With r²SCAN, we obtain for cubic W-Mn compound WMn2 (Fd-3m) an E_form of 0.22 eV per atom.